First-principles data

Task: estimate the r2SCAN ΔSCF on r2SCAN+rVV10 geometries result for a surface O atom (bonded to Zr, and to Hf of the adsorbate; accepting an H bond from O; 0.4 Å above the adsorbate-free surface's top heavy atom) beside the adsorbed product of the step O-Hf(NEtMe)3* + H2O → O-Hf(NEtMe)2(OH)* + HNEtMe (earlier: Hf(NEtMe)4 binds at O-H and loses NEtMe as HNEtMe) on OH-terminated m-ZrO$_{2}$(-111) (4.5 bridging OH nm⁻²) (coverage 0.75 × 10¹⁴ cm⁻²) (remark: its lab check passed, but had no case like this; the product may have lower forms).
Answer: O 1s binding energy (referenced to the vacuum level of the adsorbate-free surface, calibrated to one measured line) 534.54 eV, oxygen 1s core-electron binding energy shift (ΔCEBE) from the same level in the substrate -0.12 eV, initial-state component of the O 1s binding energy shift with respect to the substrate line -0.21 eV and relaxation contribution to the O 1s chemical shift with respect to the substrate peak 0.09 eV